Computed values

Calculations on a B atom (in B2H6; bonded to 4 H) of reacted B2H6 (rearranged) on GaN(10-10) (clean surface) (at a coverage of 1.01/nm²) with r²SCAN ΔSCF on r²SCAN+rVV10 geometries (remark: not checked against measurements; other products may be lower) yield a B 1s CLS vs. the B site with 4 H and one B as bonded neighbors in gas-phase B2H6 of -2.81 eV, a B 1s BE shift due to initial-state effects (ref. B bound to 4 H and B in B2H6 vapour) of -0.29 eV and a ΔBE_final-state(B 1s) vs. B bonded to 4 H and B in B2H6(g) of -2.52 eV. Calculations on antisite nitrogen on the boron sublattice adjacent to antisite boron on the nitrogen sublattice in h-BN (at the measured lattice, charge 0, atom: B with 2 N at 1.34 to 1.44 Å and 1 B at 1.67 Å, 1.1 Å from the defect) with HSE06 ΔSCF on r²SCAN geometries (remark: such values missed their lab check, which had only other elements) yield a binding-energy shift of the B 1s photoemission peak from its position in the defect-free material of -1.72 eV.